{"compound": "YHg2", "space_group": "P6/mmm", "system": "(10-10) surface, ending in Hg over Y", "method": "r2SCAN meta-GGA", "isotropic surface stress f (tensile positive) [N/m]": 0.7}
{"compound": "C8H7KO2S", "space_group": "P21/c", "system": "F atom occupying an O lattice site (F_O), 4e Wyckoff site, (x, y, z) = (0.1, 0.06, 0.66)", "method": "r2SCAN+rVV10 with HSE06 band edges", "remark": "further charges may be stable", "zero-phonon line for electron capture in charge state +1 [eV]": 2.87, "relaxation energy for electron capture in charge state +1 [eV]": 0.60, "⟨ħω⟩ (e⁻ capture, initial q = +1) [meV]": 68, "Huang–Rhys factor (lower bound) for electron capture in the +1 charge state": 8.8, "classical ΔEb for nonradiative electron capture at charge +1 [eV]": 2.15, "Eem (radiative e⁻ capture, initial charge +1) [eV]": 2.27}
{"compound": "GdRhIn2", "space_group": "Cmcm", "system": "(010) surface, ending in Gd over 2 In", "method": "r2SCAN meta-GGA", "magnetization integrated within the sphere around each topmost Gd atom [μB]": 7.10}
{"compound": "RhF3", "space_group": "R-3c", "system": "(10-10) surface, ending in RhF3 over RhF3, from the bulk band edges", "method": "r2SCAN meta-GGA", "valence band maximum below the vacuum level [eV]": 6.78}
{"compound": "(001)-oriented La4GeAsSe2 surface", "space_group": "P2/m", "system": "half a plane of La termination above AsSe, 2 La and GeSe", "method": "r2SCAN+rVV10", "workfunction [eV]": 2.35}
{"compound": "Co3Pt5", "space_group": "P4/mmm", "system": "neutral Pt vacancy, site 2g at 0 0 0.26, Pt-rich", "method": "r2SCAN meta-GGA", "formation energy without structural relaxation [eV]": 1.85, "total magnetic moment change ΔM [μB]": -0.1}
{"compound": "(11-20)-oriented LaTiSbO6 surface", "space_group": "P312", "system": "2 O termination above O", "method": "r2SCAN meta-GGA", "γ_surf [J m-2]": 1.25}
{"compound": "Ir3Sn7", "space_group": "Im-3m", "system": "(100) surface, ending in 2 Sn (out of IrSn4) over 2 Sn and, on the other side, ending in IrSn2 (out of IrSn4) over Ir4Sn4", "method": "r2SCAN meta-GGA", "avg. surface energy γs [J m-2]": 0.89, "directionally averaged mean tensile surface stress f [N/m]": 1.4}